DFT results

Crystal & Theory & Remark & Migration barrier of the Mo vacancy (along [001]) [eV] & Migration barrier of the Mo vacancy (along [3-50]) [eV] & Migration barrier of the Mo self-interstitial (along [001]) [eV] \\
\hline
Mo self-diffusion along the Σ17 (530)[001] symmetric tilt grain boundary in bcc Mo & GGA-PBEsol & the same calculation in r2SCAN missed its lab check & 1.07 & 1.07 & 0.75 \\